Computed values

Calculations on a Ga atom (neighbours O at 1.84, 1.87 and 1.87 Å; nearest metal Zn at 2.56 Å; 2.09 Å from the defect) with the most spin in its sphere at an O vacancy (charge +1; the missing O was bonded to 2 Ga and 2 Zn; nearest metals Zn at 1.8 Å, Ga at 2.1 Å, Ga at 2.4 Å, Zn at 2.6 Å and Ga at 3.1 Å) in low-density amorphous InGaZnO4 (5.53 g/cm³) with HSE06 on r2SCAN geometries (remark: not checked against measurements; a learned potential made the glass; this method's Ga and In couplings were 30 to 70% too small in two measured radicals; the isotropic part lacks core polarization; this form is never the stable one in HSE06) yield an isotropic hyperfine parameter for ⁶⁹Ga of 1463 MHz, a smallest-magnitude ⁶⁹Ga A-tensor principal value of 1390 MHz, a ⁶⁹Ga hyperfine tensor eigenvalue of second-largest magnitude of 1391 MHz and a ⁶⁹Ga hyperfine tensor eigenvalue of greatest magnitude of 1607 MHz.